Calculated properties

Bi2SnZn in Pmmn, orthorhombic was studied in MGGAC, where its electronic density of states near the Fermi level (within about 0.2 eV) equals 0.433 states/eV per atom.
Within HSE06+D3(BJ), NbPtSe8Sn2 in P2/m, monoclinic (lattice fixed to that of NbSn2PtS8) (remark: doubtful: the run may have ended in a false, metastable or unconverged electronic or spin state) is found to have an electronic density of states near the Fermi level (within about 0.4 eV) of 0.157 states/eV per atom.